Crystal	Space group	Case	Functional	Result
Ge3Se4	C2/m	biaxially strained by -0.8% in the (010) plane	PBEsol	volume per atom 22.0 A^3/atom
CdNi4Ca4	C2/m	using the Ca4Ni4Ga cell parameters	HSE06	computed band gap Eg 0.00 eV
La5V2O12	C2/m	spins alternating (110) planes	PBEsol	volume per atom 14.7 A^3/atom
AlGa4NP4	P1	-0.8% biaxial strain in the (001) plane	AK13	hole effective mass (harmonic mean over directions) 0.444 mₑ